{"compound": "Y₃Ag₃Ga₈", "space_group": "C2/m, No. 12", "system": "Lu_Y (17-fold site), 1 in 6", "method": "r2SCAN", "energy of substitution [eV]": 0.4}
{"compound": "Sr₃VSi₂O₈", "space_group": "P3̄m1, No. 164", "method": "HSE06", "calculated maximum gap around the Fermi energy [eV]": 3.372, "calculated energy gap between occupied and unoccupied states [eV]": 3.372, "maximum local spin moment [μB]": 2.385}
{"compound": "SrLaAgS₂Te", "space_group": "Cmcm, No. 63", "system": "Sᵢ⁰, 36-atom cell, from the pure elements", "method": "r2SCAN", "ΔEf [eV]": 0.3}
{"compound": "Ni₇Zn₃(010)", "space_group": "C2/m, No. 12", "system": "3.6 Å film", "method": "HISS", "remark": "doubtful: the cells may be in different spin or electronic states, so their differences needn't come from the stated change", "magnetic moment [μB per atom]": 0.6}
{"compound": "tribarium silicate", "space_group": "I4/mcm, No. 140", "system": "Bi_Ba (10-fold site), 1 in 12", "method": "PBEsol", "energy of substitution [eV]": 5.3}
{"compound": "HfZrSn2S8", "space_group": "C2/m", "system": "neutral Hf-on-Sn antisite, 24-atom cell, from the pure elements", "method": "revTPSS", "remark": "doubtful: it includes the strain energy of another functional's geometry", "ΔEf [eV]": -3.6}
{"compound": "NbPt₂(110)", "space_group": "I4/mmm, No. 139", "system": "4.8 Å film", "method": "HISS", "electron work function [eV]": 4.8}
{"compound": "Ni₂CuIn₂", "space_group": "P3̄m1, No. 164", "method": "N12", "density of states N(E) averaged over approximately EF ± 0.2 eV [states/eV per atom]": 0.545}
{"compound": "Ga₅Al₃N₄P₄", "space_group": "Pm, No. 6", "system": "V_P⁰ (site 3 of 4), 32-atom cell, from the pure elements", "method": "r2SCAN+rVV10", "ΔEf [eV]": 2.3}
{"compound": "PdAgF4", "space_group": "C2/m", "method": "PBEsol", "a-axis length [angstrom]": 7.138, "b [angstrom]": 7.102, "cell length c [angstrom]": 3.420, "mass per unit volume [g/cm^3]": 5.562, "mean nearest-neighbor separation [angstrom]": 2.050, "β (conventional cell) [degrees]": 91.37}
{"compound": "V₂W₃CN₄", "space_group": "Amm2, No. 38", "system": "P_N (site 3 of 4), 1 in 20", "method": "HSE06", "density of states N(E) averaged over approximately EF ± 0.4 eV [states/eV per atom]": 0.305}
{"compound": "HfSHBr", "system": "Nb_Hf in a sheet, 1 in 9", "method": "PBEsol", "total magnetization of the cell [μB]": 1, "maximum local spin moment [μB]": 0.553}
{"compound": "Fe₃PtNi₄", "space_group": "Pmmm, No. 47", "system": "Ni_Fe⁰ (site 3 of 3), 32-atom cell, from the pure elements", "method": "PBEsol", "ΔEf [eV]": -0.1}
{"compound": "ZnV₂O₄", "space_group": "I4₁/amd, No. 141", "system": "Mo_V, 1 in 8", "method": "r2SCAN", "remark": "doubtful: the cell isn't fully relaxed", "density of states N(E) averaged over approximately EF ± 0.4 eV [states/eV per atom]": 0.285, "electron spin polarization in an energy window around EF [%]": 10.67, "total magnetization of the cell [μB]": 0.103, "maximum local spin moment [μB]": 1.624}
{"compound": "CuInHf₂O₆", "space_group": "R3, No. 146", "system": "Hfᵢ⁰, 70-atom cell, from the pure elements", "method": "N12", "remark": "doubtful: it includes the strain energy of another functional's geometry", "ΔEf [eV]": 0.4}
{"compound": "CuCd₂GaTe₄", "space_group": "I4̄2m, No. 121", "method": "r2SCAN+D3(BJ)", "remark": "doubtful: it includes the strain energy of another functional's geometry", "formation energy from the elements [eV/atom]": -0.4}
{"compound": "Ba3TaSn2O9", "space_group": "P4/mmm", "system": "F substituting for O (site 4 of 4), 1 in 18", "method": "r2SCAN+SOC", "density of states N(E) averaged over approximately EF ± 0.4 eV [states/eV per atom]": 0.125}
{"compound": "Ga₃Bi", "space_group": "P4mm, No. 99", "method": "PBEsol", "density of states N(E) averaged over approximately EF ± 0.4 eV [states/eV per atom]": 0.448}
{"compound": "Hf₂FeCu", "space_group": "P4/mmm, No. 123", "method": "PBEsol", "lowest q = 0 optical phonon frequency ν_opt (minus sign if imaginary) [1/cm]": 78.82}
{"compound": "Ti₉Al₄Ga₂", "space_group": "Cm, No. 8", "method": "N12", "density of states N(E) averaged over approximately EF ± 0.4 eV [states/eV per atom]": 1.024, "maximum local spin moment [μB]": 0.006}
{"compound": "inverse Heusler Fe₂CoGe", "system": "Mn_Fe (next to 4 Co and 4 Fe), 1 in 16", "method": "PET-OMat-S (machine-learned potential)", "energy of substitution [eV]": -0.2}
{"compound": "HfTiIr₄Ga₂", "space_group": "Cmmm, No. 65", "method": "HSE06", "density of states N(E) averaged over approximately EF ± 0.4 eV [states/eV per atom]": 0.186, "VRH shear modulus G [GPa]": 119.6, "isotropic Young's modulus in the Voigt–Reuss–Hill (VRH) scheme [GPa]": 309.3, "ω_max(Γ) of the simulation cell [1/cm]": 298.0, "enthalpy of mixing ΔH_mix from the I4/mmm end members TiIr₂Ga and HfIr₂Ga [meV atom⁻¹]": 9.819, "Poisson's ratio νH in the Hill approximation": 0.293}
{"compound": "Ca₂Cu₂Ga", "system": "(100)-oriented film, about 8 Å thick, with Ba for the outermost Ca", "method": "AM05", "electron work function [eV]": 1.2}
{"compound": "cupric sulfate", "space_group": "P4̄2c, No. 112", "system": "N_O, 1 in 16", "method": "mBEEF", "total magnetization of the cell [μB]": 3, "maximum local spin moment [μB]": 0.689}